orthorhombic ordered AlP0.75Sb0.25 (No. 25) by GFN1-xTB (tight binding) → highest Γ-point phonon frequency of the simulation cell 417.0 cm⁻¹
luzonite-type In0.25Ga0.75P by DFT-PBEsol → highest Γ-point phonon frequency of the simulation cell 356.8 cm⁻¹, mixing energy relative to InP and GaP in the F-43m structure 20.84 meV per atom
tetragonal Cs2CoCl4F2 (No. 139) by PET-OMat-S (machine-learned potential) → highest Γ-point phonon frequency of the simulation cell 544.5 cm⁻¹
monoclinic SbS2 (No. 4), using the AsS2 cell parameters by r2SCAN+D3(BJ) → highest Γ-point phonon frequency of the simulation cell 501.3 cm⁻¹
tetragonal Ta5Co (No. 123) by PET-OMat-S (machine-learned potential) → highest Γ-point phonon frequency of the simulation cell 186.3 cm⁻¹
hexagonal BaLiP (No. 194) by DFT-PBEsol → highest Γ-point phonon frequency of the simulation cell 361.9 cm⁻¹
monoclinic CdTi2C (No. 8) by PET-OMat-S (machine-learned potential) → highest Γ-point phonon frequency of the simulation cell 664.2 cm⁻¹
monoclinic Cd3Te2Se (No. 8) by DFT-HSE06 → highest Γ-point phonon frequency of the simulation cell 174.2 cm⁻¹, mixing energy relative to CdSe and CdTe in the R3m structure 13.29 meV per atom
trigonal TePCl (No. 156) by rVV10 → highest Γ-point phonon frequency of the simulation cell 325.1 cm⁻¹
rhombohedral Ni2SnPbO6 (No. 146) by DFT-r2SCAN → highest Γ-point phonon frequency of the simulation cell 603.1 cm⁻¹, highest spin moment of any atom 1.683 μ_B
Ti2As2TeSe (Imm2) by PET-MAD-S 1.6 (machine-learned potential) → highest Γ-point phonon frequency of the simulation cell 293.8 cm⁻¹, mixing energy relative to TiAsTe and TiAsSe in the Immm structure 22.00 meV per atom
tetragonal NiPt2Fe (No. 123) by EAM (force field) → highest Γ-point phonon frequency of the simulation cell 240.0 cm⁻¹
orthorhombic ordered Al0.5Ga0.5P (No. 31) by DFT-r2SCAN → highest Γ-point phonon frequency of the simulation cell 461.7 cm⁻¹, mixing energy relative to AlP and GaP in the P42/mnm structure 4.051 meV per atom
Na3Li3TePo2 (Imm2) by DFT-r2SCAN → highest Γ-point phonon frequency of the simulation cell 261.4 cm⁻¹, mixing energy relative to Na6TePo2 and Li6TePo2 in the Immm structure 40.75 meV per atom
orthorhombic Sb2GeO5 (No. 36) by MACE-MPA-0 (machine-learned potential) → highest Γ-point phonon frequency of the simulation cell 796.1 cm⁻¹
monoclinic AlSn2GeC3N (No. 6) by PET-OMat-S (machine-learned potential) → highest Γ-point phonon frequency of the simulation cell 695.0 cm⁻¹, mixing energy relative to AlSn3C3N and AlGe3C3N in the Pm structure 2.338 meV per atom
trigonal SrMg2Sb2 (No. 164) by DFT-PBEsol → highest Γ-point phonon frequency of the simulation cell 247.4 cm⁻¹
orthorhombic Li3RhO4 (No. 65), (010)-plane biaxial strain: -2% by DFT-PBEsol → highest Γ-point phonon frequency of the simulation cell 660.0 cm⁻¹, highest spin moment of any atom 0.796 μ_B, strain energy 4.117 meV per atom, average in-plane normal stress (+ tensile, − compressive) -3.967 GPa
triclinic W2O2I5Br3 (No. 1) by r2SCAN+rVV10 → highest Γ-point phonon frequency of the simulation cell 837.2 cm⁻¹, mixing energy relative to WOBr4 and WOI4 in the I4 structure 4.606 meV per atom
monoclinic Cd2ZnSe3 (No. 9) by revPBE0 → highest Γ-point phonon frequency of the simulation cell 199.1 cm⁻¹
triclinic Be2Zn3CdSe3STe2 (No. 1) by DFT-PBEsol → highest Γ-point phonon frequency of the simulation cell 495.3 cm⁻¹, mixing energy relative to Be2Zn3CdSe4Te2 and Be2Zn3CdS4Te2 in the P1 structure 1.980 meV per atom
FeAsTe (P21/c) by DFT-HSE06 → highest Γ-point phonon frequency of the simulation cell 348.0 cm⁻¹
Cs2Ag2Si3C (Pmm2) by DFT-r2SCAN → highest Γ-point phonon frequency of the simulation cell 1208 cm⁻¹
rhombohedral HgInPSe (No. 160) by PET-OMat-S (machine-learned potential) → highest Γ-point phonon frequency of the simulation cell 314.1 cm⁻¹
hexagonal tungsten ditelluride (WTe2) (No. 187) by rev-vdW-DF2 → highest Γ-point phonon frequency of the simulation cell 237.7 cm⁻¹
Sb2S2Te (C2/m) by HSE06+D3(BJ) → highest Γ-point phonon frequency of the simulation cell 279.5 cm⁻¹
Cu2HgSiSTe3 (Cm) by DFT-r2SCAN → highest Γ-point phonon frequency of the simulation cell 447.9 cm⁻¹
orthorhombic AlInO2Cl2 (No. 25) by rVV10 → highest Γ-point phonon frequency of the simulation cell 699.5 cm⁻¹
monoclinic ordered Cd0.75Hg0.25F2 (No. 6) by DFT-r2SCAN → highest Γ-point phonon frequency of the simulation cell 405.6 cm⁻¹, mixing energy relative to HgF2 and CdF2 in the Pnma structure 1.534 meV per atom
RhPb2 (Fm-3m) by MACE-MPA-0 (machine-learned potential) → highest Γ-point phonon frequency of the simulation cell 117.4 cm⁻¹
tetragonal Rb2KTeF (No. 123) by DFT-PBEsol → highest Γ-point phonon frequency of the simulation cell 224.6 cm⁻¹, mixing energy relative to Rb3TeF and K3TeF in the Pm-3m structure 7.201 meV per atom
Rb2PdCl2FBr (Amm2) by DFT-r2SCAN → highest Γ-point phonon frequency of the simulation cell 412.8 cm⁻¹